First-principles data

Rb3I2ClF6 (C2/m, monoclinic) by HSE06 (remark: doubtful: it includes the strain energy of another functional's geometry) -> formation energy referenced to the R-3m phases of RbClF2 and RbIF2 3.084 meV atom⁻¹